Relaxed structures from a DFT study of O on P's site at the P core of the Lomer edge dislocation in GaP (F-43m)

They can include metastable forms and reference structures, such as a clean host or a free molecule. Learned potentials proposed many of the starting structures, and made any amorphous part.

The defect in the dipole's cell (Ga280OP279, charge +1), relaxed in r2SCAN:
560
Lattice="19.1433 -19.3605 -1.9294 19.1434 19.3605 1.9258 0 0 15.4207" pbc="T T T"
Ga 19.136 -17.301 -0.002
P 17.313 -15.87 -0.002
P 21.161 -15.922 -0.002
Ga 19.659 -11.772 -0.002
Ga 23.493 -11.805 -0.003
Ga 15.915 -11.666 -0.002
Ga 12.15 -11.498 -0.002
P 25.491 -10.454 -0.003
P 21.593 -10.387 -0.003
P 10.207 -10.257 -0.001
P 14.079 -10.264 -0.002
P 17.824 -10.334 -0.002
Ga 8.295 -6.413 -0.001
Ga 12.119 -6.412 -0.001
Ga 15.866 -6.315 -0.002
Ga 19.591 -6.22 -0.002
Ga 23.449 -6.203 -0.002
Ga 27.379 -6.12 -0.002
Ga 31.323 -6.12 -0.002
P 10.207 -5.16 -0.001
P 6.46 -5.025 -0.001
P 13.954 -5.025 -0.001
P 17.652 -4.844 -0.002
P 21.467 -4.824 -0.002
P 25.356 -4.76 -0.002
P 33.345 -4.761 -0.002
P 29.351 -4.645 -0.003
Ga 8.996 -1.188 -0.001
Ga 11.418 -1.189 -0.001
Ga 5.324 -0.791 0
Ga 15.089 -0.791 -0.001
Ga 1.47 -0.714 0.001
Ga 18.944 -0.714 -0.001
Ga 22.828 -0.665 0
Ga 35.873 -0.665 -0.001
Ga 26.776 -0.541 0.017
Ga 31.926 -0.541 0.017
P 18.785 -18.648 1.928
Ga 21.395 -14.555 1.924
Ga 17.584 -14.513 1.924
P 23.403 -13.202 1.924
P 19.541 -13.142 1.924
P 15.847 -12.988 1.927
Ga 10.207 -8.961 1.924
Ga 14.063 -8.973 1.928
Ga 17.824 -8.995 1.926
Ga 21.598 -8.996 1.925
Ga 25.484 -9.022 1.925
Ga 29.351 -9.031 1.924
P 8.273 -7.706 1.926
P 12.14 -7.706 1.926
P 15.942 -7.633 1.927
P 19.689 -7.589 1.925
P 23.53 -7.608 1.925
P 27.417 -7.558 1.925
Ga 10.207 -3.881 1.927
Ga 6.578 -3.716 1.928
Ga 13.836 -3.716 1.927
Ga 17.461 -3.486 1.926
Ga 21.281 -3.45 1.925
Ga 25.22 -3.363 1.925
Ga 33.481 -3.364 1.924
Ga 29.351 -3.215 1.925
P 8.452 -2.428 1.927
P 11.962 -2.429 1.927
P 4.919 -2.129 1.928
P 15.495 -2.129 1.926
P 19.281 -2.066 1.926
P 23.142 -2.028 1.925
P 35.559 -2.028 1.924
P 27.153 -1.91 1.925
P 31.548 -1.911 1.924
Ga 7.853 1.832 1.927
Ga 12.561 1.832 1.926
Ga 3.871 2.012 1.928
Ga 16.543 2.012 1.926
Ga 20.422 2.059 1.925
Ga 24.245 2.123 1.925
Ga 34.455 2.124 1.924
Ga 27.82 2.714 1.925
Ga 30.881 2.719 1.926
P 10.207 2.986 1.926
P 5.98 3.33 1.927
P 14.434 3.329 1.926
P 18.396 3.438 1.926
P 22.245 3.49 1.925
P 25.826 3.816 1.925
P 32.877 3.817 1.924
O 29.35 4.018 1.925
Ga 8.268 7.417 1.927
Ga 12.146 7.417 1.926
Ga 16.064 7.555 1.926
Ga 19.899 7.588 1.925
Ga 23.643 7.695 1.925
Ga 27.407 7.864 1.925
P 10.207 8.885 1.926
P 14.066 8.907 1.926
P 17.964 8.973 1.926
P 21.734 9.026 1.925
P 25.478 9.097 1.925
Ga 23.691 13.045 1.925
Ga 19.967 13.141 1.926
Ga 16.109 13.158 1.927
P 18.091 14.537 1.926
P 21.905 14.516 1.926
Ga 29.35 5.237 3.679
Ga 12.109 -11.562 3.822
P 10.207 -10.269 3.841
P 14.046 -10.305 3.831
Ga 35.874 -0.665 3.849
Ga 26.775 -0.542 3.833
Ga 31.927 -0.543 3.832
P 28.238 1.359 3.826
P 30.467 1.359 3.825
P 27.451 6.501 3.79
P 31.25 6.5 3.789
Ga 19.176 -17.302 3.855
P 17.371 -15.868 3.854
P 21.187 -15.92 3.853
Ga 19.656 -11.773 3.852
Ga 23.492 -11.805 3.852
Ga 15.91 -11.669 3.856
P 25.491 -10.454 3.852
P 21.591 -10.387 3.852
P 17.819 -10.336 3.853
Ga 8.296 -6.416 3.855
Ga 12.118 -6.416 3.855
Ga 15.866 -6.316 3.855
Ga 19.59 -6.22 3.853
Ga 23.449 -6.203 3.852
Ga 27.379 -6.12 3.852
Ga 31.323 -6.12 3.851
P 10.207 -5.162 3.855
P 6.462 -5.027 3.855
P 13.953 -5.027 3.854
P 17.652 -4.845 3.854
P 21.467 -4.824 3.852
P 25.356 -4.761 3.851
P 33.345 -4.761 3.851
P 29.351 -4.645 3.852
Ga 8.996 -1.19 3.855
Ga 11.418 -1.19 3.855
Ga 5.325 -0.792 3.855
Ga 15.089 -0.791 3.854
Ga 1.471 -0.715 3.855
Ga 18.943 -0.715 3.853
Ga 22.828 -0.666 3.85
P 7.425 0.514 3.855
P 12.989 0.514 3.855
P 3.518 0.665 3.856
P 16.896 0.665 3.854
P 20.772 0.712 3.855
P 24.66 0.792 3.856
P 34.041 0.793 3.855
Ga 10.207 4.452 3.853
Ga 6.15 4.714 3.854
Ga 14.264 4.714 3.853
Ga 18.163 4.805 3.852
Ga 21.974 4.847 3.852
Ga 25.635 5.101 3.866
Ga 33.067 5.101 3.865
P 8.246 5.971 3.854
P 12.168 5.971 3.853
P 16.154 6.158 3.853
P 20.017 6.218 3.852
P 23.711 6.372 3.853
Ga 14.074 10.338 3.853
Ga 17.959 10.364 3.853
Ga 21.733 10.365 3.854
Ga 25.495 10.388 3.856
P 23.616 11.728 3.854
P 12.141 11.803 3.854
P 16.027 11.753 3.854
P 19.868 11.771 3.853
Ga 18.276 15.911 3.854
Ga 22.097 15.874 3.854
P 20.277 17.295 3.853
P 29.351 4.118 5.712
Ga 27.449 7.799 5.749
P 18.794 -18.648 5.781
Ga 21.402 -14.553 5.781
Ga 17.593 -14.508 5.782
P 23.408 -13.2 5.78
P 19.548 -13.139 5.781
P 15.843 -12.996 5.782
Ga 10.207 -8.979 5.778
Ga 14.049 -8.999 5.767
Ga 17.822 -8.998 5.781
Ga 21.597 -8.996 5.779
Ga 25.484 -9.021 5.779
Ga 29.351 -9.03 5.779
P 8.277 -7.718 5.777
P 12.137 -7.717 5.777
P 15.929 -7.649 5.774
P 19.687 -7.59 5.78
P 23.53 -7.607 5.779
P 27.417 -7.557 5.779
Ga 10.207 -3.884 5.784
Ga 6.579 -3.719 5.783
Ga 13.835 -3.719 5.783
Ga 17.459 -3.489 5.783
Ga 21.282 -3.449 5.779
Ga 25.225 -3.355 5.772
Ga 33.477 -3.355 5.772
Ga 29.351 -3.206 5.774
P 8.452 -2.431 5.782
P 11.961 -2.431 5.783
P 4.921 -2.131 5.783
P 15.493 -2.131 5.782
P 19.279 -2.068 5.781
P 23.142 -2.025 5.778
P 35.559 -2.025 5.777
P 27.158 -1.895 5.765
P 31.543 -1.895 5.765
Ga 7.861 1.832 5.782
Ga 12.554 1.832 5.782
Ga 3.889 2.012 5.783
Ga 16.525 2.012 5.781
Ga 20.382 2.058 5.782
Ga 24.165 2.12 5.787
Ga 34.537 2.12 5.785
Ga 27.694 2.583 5.79
Ga 31.009 2.583 5.79
P 10.207 2.986 5.781
P 5.99 3.331 5.782
P 14.423 3.331 5.782
P 18.371 3.44 5.781
P 22.187 3.492 5.782
P 25.75 3.772 5.783
P 32.953 3.773 5.782
Ga 8.268 7.417 5.781
Ga 12.146 7.417 5.781
Ga 16.065 7.555 5.781
Ga 19.902 7.587 5.78
Ga 23.647 7.691 5.783
P 10.207 8.886 5.781
P 14.067 8.907 5.781
P 17.966 8.973 5.78
P 21.739 9.024 5.78
P 25.511 9.056 5.758
Ga 23.691 13.045 5.782
Ga 19.967 13.14 5.781
Ga 16.109 13.157 5.781
P 18.091 14.536 5.781
P 21.905 14.515 5.782
Ga 19.179 -17.302 7.708
P 17.373 -15.868 7.708
P 21.189 -15.92 7.708
Ga 19.661 -11.77 7.708
Ga 23.495 -11.803 7.708
Ga 15.913 -11.671 7.709
Ga 12.14 -11.521 7.709
P 25.493 -10.451 7.708
P 21.595 -10.384 7.708
P 10.207 -10.267 7.709
P 14.07 -10.278 7.709
P 17.822 -10.337 7.709
Ga 8.297 -6.428 7.709
Ga 12.117 -6.427 7.709
Ga 15.857 -6.333 7.708
Ga 19.589 -6.221 7.707
Ga 23.45 -6.2 7.705
Ga 27.379 -6.117 7.705
Ga 31.323 -6.117 7.705
P 10.207 -5.171 7.709
P 6.465 -5.034 7.709
P 13.949 -5.034 7.709
P 17.643 -4.856 7.708
P 21.465 -4.823 7.707
P 25.357 -4.755 7.702
P 33.344 -4.756 7.702
P 29.351 -4.641 7.703
Ga 8.997 -1.19 7.709
Ga 11.418 -1.19 7.709
Ga 5.328 -0.792 7.71
Ga 15.085 -0.792 7.708
Ga 1.476 -0.716 7.71
Ga 18.938 -0.716 7.708
Ga 22.822 -0.668 7.708
Ga 35.88 -0.668 7.707
Ga 26.774 -0.569 7.706
Ga 31.928 -0.568 7.706
P 7.427 0.515 7.71
P 12.986 0.515 7.709
P 3.523 0.665 7.71
P 16.89 0.665 7.708
P 20.763 0.712 7.709
P 24.651 0.788 7.71
P 34.051 0.789 7.708
P 28.231 1.301 7.706
P 30.472 1.302 7.706
Ga 10.207 4.453 7.709
Ga 6.153 4.715 7.71
Ga 14.261 4.715 7.709
Ga 18.156 4.808 7.709
Ga 21.966 4.852 7.71
Ga 25.648 5.091 7.711
Ga 33.054 5.092 7.71
Ga 29.351 5.358 7.682
P 8.248 5.973 7.709
P 12.166 5.972 7.709
P 16.149 6.16 7.709
P 20.01 6.221 7.709
P 23.715 6.364 7.708
P 27.419 6.555 7.701
P 31.282 6.555 7.7
Ga 14.074 10.339 7.708
Ga 17.961 10.364 7.708
Ga 21.736 10.363 7.708
Ga 25.508 10.361 7.694
P 23.628 11.712 7.701
P 12.141 11.804 7.708
P 16.028 11.753 7.708
P 19.871 11.77 7.708
Ga 18.276 15.912 7.707
Ga 22.099 15.871 7.71
P 20.279 17.293 7.709
P 18.794 -18.648 9.635
Ga 21.402 -14.553 9.635
Ga 17.593 -14.508 9.635
P 23.408 -13.2 9.635
P 19.548 -13.139 9.636
P 15.843 -12.995 9.636
Ga 10.207 -8.979 9.641
Ga 17.823 -8.997 9.636
Ga 21.599 -8.993 9.636
Ga 25.485 -9.019 9.636
Ga 29.351 -9.027 9.635
P 8.277 -7.718 9.641
P 12.137 -7.717 9.641
P 15.929 -7.648 9.643
P 19.687 -7.589 9.636
P 23.532 -7.603 9.635
P 27.418 -7.553 9.635
Ga 10.207 -3.885 9.634
Ga 6.579 -3.72 9.635
Ga 13.835 -3.72 9.634
Ga 17.457 -3.49 9.633
Ga 21.279 -3.45 9.635
Ga 25.22 -3.364 9.635
Ga 33.482 -3.364 9.635
Ga 29.351 -3.215 9.635
P 8.452 -2.431 9.635
P 11.961 -2.432 9.635
P 4.922 -2.132 9.636
P 15.492 -2.131 9.635
P 19.277 -2.069 9.634
P 23.139 -2.029 9.635
P 35.562 -2.028 9.634
P 27.15 -1.916 9.635
P 31.551 -1.916 9.635
Ga 7.862 1.832 9.637
Ga 12.552 1.832 9.636
Ga 3.891 2.012 9.638
Ga 16.523 2.012 9.636
Ga 20.379 2.058 9.636
Ga 24.163 2.119 9.636
Ga 34.539 2.12 9.634
Ga 27.697 2.58 9.635
Ga 31.005 2.58 9.635
P 10.207 2.986 9.637
P 5.992 3.331 9.637
P 14.422 3.331 9.636
P 18.368 3.441 9.636
P 22.185 3.491 9.636
P 25.752 3.768 9.635
P 32.951 3.77 9.635
P 29.351 4.12 9.636
Ga 8.269 7.419 9.637
Ga 12.146 7.418 9.637
Ga 16.063 7.557 9.636
Ga 19.898 7.59 9.636
Ga 23.644 7.689 9.635
Ga 27.418 7.839 9.636
P 10.207 8.888 9.637
P 14.065 8.909 9.637
P 17.963 8.975 9.637
P 21.736 9.023 9.636
P 25.488 9.082 9.635
Ga 23.701 13.028 9.635
Ga 19.969 13.139 9.635
Ga 16.108 13.16 9.634
P 18.093 14.537 9.635
P 21.914 14.504 9.635
Ga 14.05 -8.999 9.651
Ga 19.176 -17.303 11.562
P 17.371 -15.869 11.562
P 21.187 -15.92 11.563
Ga 19.656 -11.772 11.564
Ga 23.493 -11.804 11.563
Ga 15.911 -11.669 11.561
Ga 12.109 -11.562 11.595
P 25.491 -10.452 11.563
P 21.592 -10.386 11.563
P 10.207 -10.269 11.577
P 14.046 -10.305 11.586
P 17.819 -10.336 11.564
Ga 8.296 -6.416 11.564
Ga 12.118 -6.416 11.563
Ga 15.866 -6.316 11.562
Ga 19.591 -6.219 11.563
Ga 23.451 -6.199 11.565
Ga 27.379 -6.117 11.565
Ga 31.322 -6.117 11.565
P 10.207 -5.162 11.564
P 6.461 -5.027 11.564
P 13.953 -5.027 11.564
P 17.652 -4.845 11.562
P 21.467 -4.822 11.564
P 25.358 -4.755 11.568
P 33.344 -4.755 11.567
P 29.351 -4.64 11.567
Ga 8.996 -1.191 11.563
Ga 11.418 -1.191 11.563
Ga 5.328 -0.792 11.564
Ga 15.085 -0.792 11.563
Ga 1.476 -0.717 11.564
Ga 18.938 -0.717 11.562
Ga 22.822 -0.668 11.563
Ga 35.88 -0.668 11.562
Ga 26.774 -0.569 11.564
Ga 31.927 -0.568 11.564
P 7.427 0.514 11.564
P 12.986 0.514 11.563
P 3.523 0.665 11.565
P 16.89 0.665 11.563
P 20.763 0.712 11.562
P 24.651 0.788 11.562
P 34.051 0.789 11.561
P 28.231 1.3 11.564
P 30.472 1.302 11.565
Ga 10.207 4.452 11.565
Ga 6.154 4.715 11.565
Ga 14.261 4.715 11.564
Ga 18.156 4.808 11.563
Ga 21.966 4.852 11.562
Ga 25.648 5.091 11.559
Ga 33.054 5.092 11.559
Ga 29.351 5.358 11.59
P 8.248 5.973 11.565
P 12.166 5.972 11.564
P 16.149 6.16 11.564
P 20.01 6.221 11.564
P 23.715 6.364 11.562
P 27.419 6.555 11.57
P 31.282 6.555 11.569
Ga 14.073 10.342 11.564
Ga 17.959 10.367 11.565
Ga 21.735 10.363 11.563
Ga 25.508 10.361 11.577
P 23.628 11.712 11.57
P 12.14 11.808 11.565
P 16.026 11.757 11.564
P 19.87 11.771 11.564
Ga 18.278 15.91 11.564
Ga 22.1 15.87 11.561
P 20.281 17.292 11.562
P 18.784 -18.647 13.49
Ga 21.395 -14.555 13.492
Ga 17.584 -14.513 13.492
P 23.404 -13.202 13.491
P 19.541 -13.142 13.492
P 15.847 -12.988 13.491
Ga 10.207 -8.961 13.494
Ga 14.063 -8.973 13.489
Ga 17.824 -8.995 13.49
Ga 21.599 -8.995 13.491
Ga 25.484 -9.021 13.491
Ga 29.351 -9.03 13.49
P 8.273 -7.706 13.493
P 12.14 -7.705 13.492
P 15.942 -7.633 13.49
P 19.689 -7.589 13.491
P 23.531 -7.607 13.491
P 27.418 -7.556 13.491
Ga 10.207 -3.88 13.491
Ga 6.578 -3.716 13.492
Ga 13.836 -3.716 13.491
Ga 17.461 -3.486 13.491
Ga 21.283 -3.448 13.492
Ga 25.225 -3.355 13.498
Ga 33.477 -3.355 13.498
Ga 29.351 -3.206 13.496
P 8.452 -2.428 13.492
P 11.962 -2.429 13.492
P 4.919 -2.129 13.492
P 15.494 -2.129 13.491
P 19.281 -2.065 13.492
P 23.143 -2.024 13.493
P 35.559 -2.024 13.492
P 27.158 -1.894 13.506
P 31.543 -1.894 13.505
Ga 7.86 1.832 13.492
Ga 12.553 1.832 13.491
Ga 3.889 2.012 13.492
Ga 16.525 2.012 13.49
Ga 20.382 2.057 13.489
Ga 24.165 2.12 13.485
Ga 34.537 2.12 13.484
Ga 27.694 2.583 13.48
Ga 31.008 2.584 13.481
P 10.207 2.986 13.492
P 5.991 3.33 13.492
P 14.423 3.33 13.491
P 18.371 3.44 13.491
P 22.187 3.491 13.49
P 25.749 3.772 13.488
P 32.953 3.773 13.487
Ga 8.268 7.418 13.492
Ga 12.146 7.418 13.492
Ga 16.065 7.556 13.492
Ga 19.902 7.588 13.492
Ga 23.647 7.691 13.488
Ga 27.449 7.798 13.522
P 10.207 8.887 13.492
P 14.066 8.908 13.492
P 17.966 8.974 13.492
P 21.739 9.024 13.491
P 25.512 9.055 13.513
Ga 23.691 13.045 13.489
Ga 19.967 13.141 13.492
Ga 16.107 13.161 13.494
P 18.091 14.538 13.492
P 21.905 14.515 13.49
P 29.35 4.118 13.56
P 7.424 0.515 15.419
P 12.989 0.515 15.419
P 3.518 0.665 15.42
P 16.896 0.666 15.418
P 20.773 0.713 15.417
P 24.661 0.793 15.416
P 34.041 0.793 15.414
P 28.238 1.359 15.445
P 30.466 1.36 15.446
Ga 10.207 4.452 15.42
Ga 6.15 4.714 15.42
Ga 14.264 4.714 15.42
Ga 18.162 4.805 15.42
Ga 21.973 4.847 15.419
Ga 25.635 5.101 15.404
Ga 33.067 5.102 15.404
P 8.246 5.971 15.42
P 12.168 5.971 15.42
P 16.154 6.158 15.42
P 20.017 6.218 15.42
P 23.711 6.372 15.417
Ga 14.074 10.339 15.42
Ga 17.959 10.365 15.419
Ga 21.733 10.365 15.418
Ga 25.495 10.387 15.415
P 23.616 11.728 15.417
P 12.14 11.804 15.42
P 16.027 11.753 15.42
P 19.868 11.771 15.419
Ga 18.275 15.913 15.42
Ga 22.097 15.875 15.418
P 20.277 17.295 15.419
P 27.452 6.5 15.481
P 31.249 6.5 15.479
Ga 29.35 5.234 15.596
